Rb2MgZn2Se4 (C2/m), Ca_Mg, 1 out of 4 by PBEsol+D3 (remark: doubtful: it includes the strain energy of another functional's geometry) => substitution energy -1.56 eV
Ti (P6/mmm), Cr_Ti (11-fold site), 1 out of 36 by r2SCAN+rVV10 => substitution energy 1.15 eV
NiAg2Cu5 (Pmmm), Pt_Cu (next to 2 Ag and 10 Cu), 1 out of 20 by PET-OMAD-S (machine-learned potential) => substitution energy -0.70 eV
Co5B2Si (Fmmm), Ir substituting for Co (3-fold site), 1 in 20 by PET-OMat-S (machine-learned potential) => substitution energy 0.30 eV
δ-Sb2Te, I_Te (6-fold site), 1 out of 12 by r2SCAN+D3(BJ) (remark: doubtful) => substitution energy 0.23 eV
KN2O2SF5 (P2_1/m), Cl_S, 1 out of 4 by r2SCAN+rVV10 (remark: doubtful: it includes the strain energy of another functional's geometry) => substitution energy 8.10 eV
Zr3Zn4Se (I4/mcm), In_Zn, 1 out of 16 by PET-OMat-S (machine-learned potential) => substitution energy 0.34 eV
chalcopyrite AgInTe2, Pb_In, 1 out of 8 by DFT-LDA (remark: doubtful: it includes the strain energy of another functional's geometry) => substitution energy 0.87 eV
In7P6Sb (Cm), Mg_In (site 5 of 7), 1 out of 21 by SevenNet-0 (machine-learned potential) => substitution energy -0.50 eV
GaI2 (C2/m), Si_Ga, 1 out of 8 by rVV10 (remark: doubtful) => substitution energy 1.24 eV
BeZnSi2P4 (I-4), In substituting for Zn, 1 in 5 by MACE-MPA-0 (machine-learned potential) => substitution energy 0.89 eV
Cu3P (P63cm), Sn substituting for P, 1 in 6 by r2SCAN meta-GGA => substitution energy 0.96 eV
Ti12NiAl3 (P4/mmm), Ge_Al (site 2 of 2), 1 out of 6 by optB88-vdW (remark: doubtful: it includes the strain energy of another functional's geometry) => substitution energy -0.55 eV
RuTlOCl4, Se_Cl in a sheet, 1 out of 16 by optPBE-vdW (remark: doubtful: it includes the strain energy of another functional's geometry) => substitution energy 1.50 eV
GaS (R-3m), I_S, 1 out of 14 by SevenNet-l3i5 (machine-learned potential) (remark: doubtful: it includes the strain energy of another functional's geometry) => substitution energy 0.65 eV
Zn3N2 (Ia-3), Al substituting for Zn, 1 in 24 by BEEF-vdW (remark: doubtful: it includes the strain energy of another functional's geometry) => substitution energy -1.96 eV